DFT results

Within r2SCAN+rVV10, NaLuO2 (Fd-3m) is found to have a volume per atom of 13 Å³/atom.

Within r2SCAN+U, SrFeScO4 (C2/m) is found to have a net magnetic moment μ of 0.0 μB/atom.

Cs2BiNpO6 (Fm-3m) was studied in r²SCAN, where its computed Eg equals 1.0 eV.

Within r2SCAN+U, TiV2O4 (Fd-3m) is found to have a largest atomic magnetic moment of 2.13 μ_B, a magnetisation μ0M of 0.00 T and an energy by which FM order is favored over the best competing order of -210 meV per magnetic atom.

NaOH (I41md) was studied in r2SCAN+D3, where its mass per unit volume equals 2.41 g/cm3 and its energy relative to competing phases equals 51 meV atom⁻¹. Experimentally, NaOH (Cmcm) has a density of 2.03 g/cm³.

CsZn4SbAs2 (R-3m) was studied in r²SCAN, where its E_form equals -0.3 eV atom⁻¹.

Within r²SCAN, CuNiWS4 (P-42c) (remark: the magnetic order is undecided) is found to have a net magnetic moment μ of 0.0 μB/atom.

Within r²SCAN, TaCo4P3 (Imm2) is found to have a computed Eg of 0.0 eV.

Within r²SCAN, KBrF2 (P4/mmm) is found to have a r2SCAN high-frequency relative permittivity of 2.42.

Within evGW0, Na3As (P63cm) is found to have a computed Eg of 1.2 eV.

Ba3SrB8O16 (P2/c) was studied in r2SCAN+rVV10, where its E_form equals -2.9 eV atom⁻¹.

MgV2B6 (R-3m) was studied in GGA-PBE, where its E_form equals -0.6 eV atom⁻¹.

Within r2SCAN+rVV10, Rb2TlInSe4 (I-42m) is found to have an E_form of -1.0 eV atom⁻¹.

Nb2V4ZnAl (R-3m) was studied in r²SCAN, where its volume per atom equals 15 Å³/atom.

Within r2SCAN+U, RbKMnBr5 (Pmmm) is found to have a largest atomic magnetic moment of 4.00 μ_B, a magnetisation μ0M of 0.00 T and an energy by which FM order is favored over the best competing order of -1 meV per magnetic atom.

Within HSE06 under pressure (with r2SCAN's cells and pressures), Ca4LaSbTe4 (I4/m) is found to have a HSE06 volume deformation potential of the minimum direct band gap of 2.56 eV.